harmonic transition-state theory on optB88-vdW//rev-vdW-DF2 predicts that the reaction Mo((CH3)3CN)2(N(CH3)2)2* → Mo(CH3C(CH2)(CH3)N)((CH3)3CN)(N(CH3)2)2* + H* on Mo(321) precovered with 1.8 (CH3)3CN per nm² (surface cell area 1.67 nm²) (remark: the same calculation in rev-vdW-DF2 missed its lab check on clean surfaces' barriers; may be too fast, as any rise to the separated fragments isn't counted) has a log10 of the reactive sticking coefficient at 300 °C, neglecting site blocking by the layer of 0.0.